BaScSiF (space group #129), (100) plane strained biaxially by +1.5%, remaining dimensions unchanged by HSE => frequency of the lowest Γ-point optical mode (negative values denote imaginary frequencies) 53.44 1/cm